First-principles data

We ran DFT (PBEsol) on Sn2GeSi (R3m, rhombohedral) (P = 1.5 GPa) and found that its frequency of the lowest Γ-point optical mode (negative values denote imaginary frequencies) is 42.69 cm-1.

When TaWCo4 (F-43m, cubic) is calculated with PET-OMat-S (machine-learned potential), the frequency of the lowest Γ-point optical mode (negative values denote imaginary frequencies) is -61.09 cm-1.

When PbGeSi2O8 (C2) is calculated with SevenNet-0 (machine-learned potential), the frequency of the lowest Γ-point optical mode (negative values denote imaginary frequencies) is 54.53 cm-1.

When a sheet of W2SeTe3 (+3% uniaxial strain in its plane, at right angles to a shortest lattice vector) is calculated with rev-vdW-DF2, the frequency of the lowest Γ-point optical mode (negative values denote imaginary frequencies) is 69.31 cm-1.

When spinel Y2CdS4 (+3% biaxial strain in (001), no Poisson relaxation) is calculated with DFT (PBEsol), the frequency of the lowest Γ-point optical mode (negative values denote imaginary frequencies) is 59.49 cm-1.

When MgHfSi2O7 (C2, monoclinic) is calculated with DFT (PBE), the frequency of the lowest Γ-point optical mode (negative values denote imaginary frequencies) is 84.70 cm-1.

When PtS2 (P-3m1) is calculated with DFT-LDA, the frequency of the lowest Γ-point optical mode (negative values denote imaginary frequencies) is 298.7 cm-1.

When CaPbZr2O6 (Pmm2, orthorhombic) is calculated with MACE-MPA-0 (machine-learned potential), the frequency of the lowest Γ-point optical mode (negative values denote imaginary frequencies) is 36.26 cm-1.

We ran DFT (PBEsol) on KNbS2 (P63/mmc, hexagonal) and found that its frequency of the lowest Γ-point optical mode (negative values denote imaginary frequencies) is 52.85 cm-1.

We ran SevenNet-l3i5 (machine-learned potential) on InGaPAs (R3m, rhombohedral) and found that its frequency of the lowest Γ-point optical mode (negative values denote imaginary frequencies) is 67.37 cm-1.

When InP (indium phosphide) (under +2.4% shear between [110] and [001]) is calculated with DFT (PBE), the frequency of the lowest Γ-point optical mode (negative values denote imaginary frequencies) is 280.2 cm-1.

We ran DFT (PBE) on AlB2-type hafnium diboride (under uniaxial strain of +1.5% in the [0001] direction) and found that its frequency of the lowest Γ-point optical mode (negative values denote imaginary frequencies) is 426.6 cm-1.